Crystal  Space group  System  Functional  Electron work function [eV]
rhombohedral ScZrNbAl₃  No. 160  (11-20)-oriented surface  r²SCAN  4.19
Heusler Cu2TiIn  Fm-3m  (110) surface  r²SCAN  4.70
orthorhombic manganese aluminum  No. 51  (011)-oriented surface  r²SCAN  4.48
cubic ScNbRu₂  No. 216  (310)-oriented surface  r²SCAN  3.25
tetragonal ScZr₂N₄  No. 122  (110)-oriented surface  r²SCAN  4.64
tetragonal SmFe₂Si₂  No. 139  (103)-oriented surface, no spin  PBEsol  4.09
Ba2TaO4  I4/mmm  (100) surface  r²SCAN  2.47
trigonal Y₆Nb₃C₈  No. 162  (2-1-12)-oriented surface  r²SCAN  3.35
rhombohedral Mg₂PtCu₃  No. 166  (01-12)-oriented surface  r²SCAN  4.05
Zr2W3Re  Pmma  (111) surface  r²SCAN  3.89
tetragonal Zr₃Si₂  No. 127  (201)-oriented surface  r²SCAN  3.94
TiV4MnRu2  P4/mmm  (103) surface  r²SCAN  4.27